DFT results

N on O's site next to Ti on Hf's site in monoclinic HfO2 (P21/c) (charge +3, on the O site with 3 Hf at 2.04 to 2.14 Å) was studied in r2SCAN, where its Bader charge of Hf (one atom 3.0 Å from the defect's centre) equals 2.63 e, its Bader charge of O (mean over 3 atoms 3.2 Å from the defect's centre) equals -1.31 e, its Bader charge of Hf (one atom 3.3 Å from the defect's centre) equals 2.64 e, its Bader charge of O (mean over 2 atoms 3.4 Å from the defect's centre, the lower in value of 2 sorts there) equals -1.33 e, its Bader charge of O (one atom 3.4 Å from the defect's centre, the higher in value of 2 sorts there) equals -1.29 e and its Bader charge of O (one atom 4.2 Å from the defect's centre) equals -1.35 e.